Simulation summary

| crystal | symmetry | observed | functional | ΔH$_f$ [eV/atom] |
|---|---|---|---|---|
| γ-silver tungstate | Fd-3m | Ag2WO4 (phase not stated): formation enthalpy = -221.2 kcal/mol, or -1.37 eV/atom (298 K) | revPBE | -1.2 |